Computed values

Boltzmann equation in r2SCAN+rVV10 predicts that TeSe₂ (C2, no. 5) has a share of the lattice thermal conductivity that is tunnelling between modes at 300 K by the Boltzmann equation in r2SCAN of 1.89 %, a ratio of the best direction's lattice thermal conductivity to the worst's at 300 K by the Boltzmann equation in r2SCAN of 3.31, a lattice thermal conductivity in its worst direction at 300 K by the Boltzmann equation in r2SCAN of 1.11 W/(m K), a mean width of the phonons, as a share of their frequency, at 300 K by the Boltzmann equation in r2SCAN of 2.09 % and a mean lattice thermal conductivity in r2SCAN with dispersion forces at 300 K of 2.11 W/(m K). Boltzmann equation in r2SCAN+rVV10 predicts that In₃SbSe₆ (P1̄, no. 2) has a share of the lattice thermal conductivity that is tunnelling between modes at 300 K by the Boltzmann equation in r2SCAN of 28.13 %, a ratio of the best direction's lattice thermal conductivity to the worst's at 300 K by the Boltzmann equation in r2SCAN of 3.24, a lattice thermal conductivity in its worst direction at 300 K by the Boltzmann equation in r2SCAN of 0.38 W/(m K), a mean width of the phonons, as a share of their frequency, at 300 K by the Boltzmann equation in r2SCAN of 5.49 %, a mean lattice thermal conductivity at 300 K by the Boltzmann equation in r2SCAN of 0.73 W/(m K) and a mean lattice thermal conductivity in r2SCAN with dispersion forces at 300 K in grains of 20 nm of 0.538 W/(m K). Boltzmann equation in r2SCAN predicts that orthorhombic TiCaO₃ has a share of the lattice thermal conductivity that is tunnelling between modes at 300 K by the Boltzmann equation in r2SCAN of 41.12 %, a ratio of the lattice thermal conductivity in r2SCAN at 300 K in the best direction to that in the worst of 1.12, a lattice thermal conductivity in r2SCAN at 300 K in the worst direction of 3.03 W/(m K), a mean width of the phonons, as a share of their frequency, in r2SCAN at 300 K of 6.3 % and a mean lattice thermal conductivity at 300 K by the Boltzmann equation in r2SCAN of 3.19 W/(m K). As measured, it has a thermal conductivity of 0.0473 W/(cm K) (317.8 K). Boltzmann equation in r2SCAN predicts that GaZnPS (R3m, no. 160) has a share of the lattice thermal conductivity that is tunnelling between modes at 300 K by the Boltzmann equation in r2SCAN of 0.32 %, a ratio of the best direction's lattice thermal conductivity to the worst's at 300 K by the Boltzmann equation in r2SCAN of 1.09, a lattice thermal conductivity in its worst direction at 300 K by the Boltzmann equation in r2SCAN of 30.26 W/(m K), a mean width of the phonons, as a share of their frequency, at 300 K by the Boltzmann equation in r2SCAN of 1.22 % and a mean lattice thermal conductivity at 300 K by the Boltzmann equation in r2SCAN of 31.21 W/(m K).